Task: estimate the Boltzmann equation in r2SCAN+U result for Al2Ni2Ge2O9 (space group P-3c1, No. 165) (temperature: 300) (remark: without scattering by spins).
Answer: mean lattice thermal conductivity at 300 K by the Boltzmann equation in r2SCAN+U 16.28 W/(m K), lattice thermal conductivity in r2SCAN+U at 300 K in the worst direction 14.9 W/(m K) and ratio of the best direction's lattice thermal conductivity to the worst's at 300 K by the Boltzmann equation in r2SCAN+U 1.29

Task: estimate the r2SCAN+rVV10 result for LuSbTe3 (space group R-3m, No. 166).
Answer: shear modulus 18 GPa and Young's modulus 44 GPa

Q: What does r2SCAN meta-GGA give for SrBa2C6F5 (space group P63/mmc, No. 194)?
A: The energy of formation is -2.25 eV/atom.

Task: estimate the Boltzmann equation in the hybrid HSE06 result for Cd3Ag6Sb4Se9S3 (space group R3, No. 146) (temperature: 300).
Answer: mean lattice thermal conductivity at 300 K by the Boltzmann equation in HSE06 0.55 W/(m K), lattice thermal conductivity in its worst direction at 300 K by the Boltzmann equation in HSE06 0.54 W/(m K), ratio of the best direction's lattice thermal conductivity to the worst's at 300 K by the Boltzmann equation in HSE06 1.02, mean width of the phonons, as a share of their frequency, at 300 K by the Boltzmann equation in HSE06 6.12 % and share of the lattice thermal conductivity that is tunnelling between modes at 300 K by the Boltzmann equation in HSE06 24.37 %

Task: estimate the r2SCAN+rVV10 result for Al2Zn5Mg2O14H14Br4Cl2F4 (space group P-1, No. 2).
Answer: volume 12.4 Å³/atom

Task: estimate the r2SCAN meta-GGA result for Pd4Lu5La2 (space group I4/mmm, No. 139).
Answer: highest vibration at Γ, without the longitudinal shift 133 cm⁻¹, lowest optical vibration 25 cm⁻¹ and frequency of La in step with its own copies 56 cm⁻¹

Q: What does r2SCAN meta-GGA give for the Mn3VTa2 (12-32) surface (space group P-3m1, No. 164) (NM calculation)?
A: The work function is 3.87 eV.

Q: What does r2SCAN meta-GGA give for WO3 (space group P21/c, No. 14)?
A: The bulk modulus is 47 GPa.